1. HfFe₂SiC in Cmcm, No. 63: DFT-r2SCAN absolute local spin moment on Fe including SOC 1.73 Bohr magnetons
2. LaAu₃In₇ in R3̄c, No. 167: DFT-r2SCAN occupation n_5s per In atom 1.2, occupied In 5s band center relative to the Fermi level -5.52 eV, occupation n_5p per In atom 2.1, occupied In 5p band center relative to the Fermi level -3.44 eV
3. Tl₆MnI₈ in P3̄1m, No. 162: r2SCAN+U+rVV10 magnetic moment on the manganese atom 4.64 Bohr magnetons
4. SnGeS₂ in Pm, No. 6: r2SCAN+SOC SOC-corrected r2SCAN band gap 0.21 eV
5. La₂MgO₄ in Cmce, No. 64: GW (G0W0 from r2SCAN) quasiparticle renormalization factor Z at the VBM 0.77, quasiparticle weight at the conduction band minimum 0.82
6. SrCu₂ZnGa in Imm2, No. 44: DFT-r2SCAN free-carrier plasma frequency 5.33 eV, rms band velocity at the Fermi level 7.11 ×10⁵ m/s, bulk resistivity × electron mean free path 12.9 ×10⁻¹⁶ Ω m², ħω_p,min 4.10 eV, maximum Drude plasma frequency 5.99 eV, best-axis ρλ 10.2 ×10⁻¹⁶ Ω m²
7. LiCaTa₂O₆F in Imma, No. 74: DFT-r2SCAN Vzz at the Li nucleus -0.093 ×10²¹ V/m², ηQ(Li) 0.21, Li NQCC (absolute value) 0.090 MHz, highest zero-field quadrupole resonance frequency of the Li nuclei 0.045 MHz, Vzz at the Ca nucleus -2.28 ×10²¹ V/m², ηQ(Ca) 0.21
8. Gd₂SiO₅ in C2/c, No. 15: DFT-r2SCAN shear modulus 57.3 GPa, Young's modulus of elasticity 141 GPa, transverse contraction ratio 0.23, ρ 6.32 g/cm^3, bulk modulus B 83.5 GPa, elastic anisotropy (universal index) 0.64 [measured: Gd2SiO5 (P21/c): density = 6.71 g/cm³ (298 K, Ce-activated)]
9. HoCo₄B₄ in P4₂/nmc, No. 137: DFT-r2SCAN avg. Bader vol. (Ho) 12.9 Å3, avg. Bader vol. (Co) 10.1 Å3, avg. Bader vol. (B) 8.1 Å3
10. CsLiPm₂S₄ in Cmcm, No. 63: r2SCAN+rVV10 n-type DOS effective mass 0.71 m0, effective density of states at the conduction band edge at 300 K 1.5e+19 per cm³, gap to the next-higher conduction band 0.03 eV, hole effective mass 1.6 m0, m*_DOS,h 3.2 m0, hole effective density of states (Nv) at 300 K 1.5e+20 per cm³
11. BiSn₃Te₆ in P2₁/m, No. 11: r2SCAN+rVV10 occupation n_5s per Te atom 1.8, occupied Te 5s band center relative to the Fermi level -11.06 eV, occupation n_5p per Te atom 4.3, occupied Te 5p band center relative to the Fermi level -2.50 eV
12. Sr₃Ga₄Al₂ in C2/m, No. 12: DFT-r2SCAN Vzz at the Al nucleus 1.56 ×10²¹ V/m², ηQ(Al) 0.44, Al NQCC (absolute value) 5.53 MHz, highest zero-field quadrupole resonance frequency of the Al nuclei 1.60 MHz